LC-ωPBE-D3(BJ)/SMD//B3LYP-D4 run on the aqueous oxidation of the Ge-Ge bond of Ge(OH)F2-GeH3 (a cluster model of germanium) by H2O2, 3 further explicit waters, etchant at 1 mol/L, multistep oxidation (remark: this method missed its lab check; the change with temperature is unreliable; B3LYP-D4 and ωB97M-V disagree, so the saddle may be misplaced; a lower path may exist; ωB97M-V's barriers for Ge and SiGe are far above those from measured etch rates) finished: log10 of the pseudo-first-order Eyring rate constant per bond in s⁻¹ at 80 °C and 1 mol/L etchant = -9.9
HSE06 on r2SCAN+rVV10 geometries run on bilayer of α-In2Se3-type Al2Te3 (fourfold side down) in AbBcA BaAcB stacking, stacking sequence read from the bottom up, capital letters denote anions (remark: not checked against measurements; rough, as the gap is nearly or fully closed) finished: valence band maximum at 0.26 of the way from Γ to M relative to the upper vacuum level = -6.035 eV, fraction of the VBM state localized on layer 1 from the bottom = 0.00 %, fraction of the VBM state localized on layer 2 from the bottom = 100 %, CBM with respect to the top-surface vacuum level (at 0.96 of the distance from Γ to M) = -5.954 eV, layer-projected weight of the conduction band minimum (CBM) on layer 1 from the bottom = 98 %, layer-projected weight of the conduction band minimum (CBM) on layer 2 from the bottom = 2 %